Simulation summary

RPBE//r2SCAN+rVV10 predicts that a neutral Sn atom on Ge's site in clean (001) surface of germanium with 2×1 periodicity (1.28 nm² cell) (remark: r2SCAN+rVV10 missed its lab check; includes a rearrangement of the surface) has a segregation energy from the ninth atomic layer to the third atomic layer (under a dimer row) (negative if favourable) of -0.15 eV.
r2SCAN+rVV10 predicts that a neutral Al atom on Si's site in clean Si(001)-(2×1) capped with a single atomic layer of Sb (2.36 nm² cell) (remark: this method missed its lab check; includes a rearrangement of the surface) has a segregation energy from the ninth atomic layer to the third atomic layer (under a dimer row) (negative if favourable) of 0.07 eV.
rev-vdW-DF2//r2SCAN+rVV10 gives a neutral Sn atom on Si's site in adsorbate-free Si(001)-(2×1) strained biaxially by +1.5% in the surface plane (2.44 nm² cell) (remark: r2SCAN+rVV10 missed its lab check; includes a rearrangement of the surface) a segregation energy from the ninth atomic layer to the third atomic layer (under a dimer row) (negative if favourable) of -0.12 eV.
HSE06-D3(BJ)//r2SCAN+rVV10 gives a neutral Ge atom on Si's site in clean Si(001)-(2×1) capped with a single atomic layer of Sb (2.36 nm² cell) (remark: r2SCAN+rVV10 missed its lab check; includes a rearrangement of the surface) a segregation energy from the ninth atomic layer to the third atomic layer (under a dimer row) (negative if favourable) of 0.05 eV.
r2SCAN+rVV10 gives a neutral In atom on Ge's site in clean (001) surface of germanium with 2×1 periodicity (1.28 nm² cell) (remark: this method missed its lab check; includes a rearrangement of the surface) a segregation energy from the ninth atomic layer to the third atomic layer (under a dimer row) (negative if favourable) of -0.35 eV.